First-principles data

- VTaC in P31m: SevenNet-0 (machine-learned potential) incompressibility 231 GPa
- Cd5S4Se in Cm: DFT-PBEsol incompressibility 59 GPa
- MgRhRuTi in F-43m: DFT-PBEsol incompressibility 182 GPa
- Ag2MgSiTe4 in I-4: DFT-PBEsol incompressibility 46 GPa
- ZrHf2K3Te6 in Cm: DFT-PBEsol (remark: doubtful: it relaxed to a cell whose proportions differ from the given one's by over 8%) incompressibility 38 GPa
- AlTiHf2C4 in Pmmm: SevenNet-l3i5 (machine-learned potential) incompressibility 205 GPa
- InGa3N3As in P3m1: MACE-MPA-0 (machine-learned potential) (remark: doubtful: the cell is unstable against strain in DFT) incompressibility 40 GPa
- SnInCu in P4_2/mmc: PET-MAD-S 1.6 (machine-learned potential) incompressibility 62 GPa
- Zn2Cu4Si2SeS7 in Pm: PET-OMAD-S (machine-learned potential) incompressibility 85 GPa
- AuAgCs6O2 in P-6m2: DFT-PBEsol incompressibility 9 GPa
- Sc4SnC2Sb in P-6m2: MACE-MPA-0 (machine-learned potential) incompressibility 86 GPa
- Mo7NbTa4 in I4/mmm: SevenNet-0 (machine-learned potential) incompressibility 228 GPa
- CuScY in I4mm: SevenNet-l3i5 (machine-learned potential) incompressibility 53 GPa
- WMoRuPt in Pmmm: DFT-r2SCAN incompressibility 316 GPa
- CdNa3F6 in R3: DFT-PBEsol incompressibility 41 GPa
- Zn2SrO3 in Immm: rigid-ion Morse (force field) incompressibility 125 GPa